We ran sX-LDA on the (11-20) surface of LaAuAsH (space group P3m1) (10.8 Å film) and found that its theoretical band gap is 0.3 eV.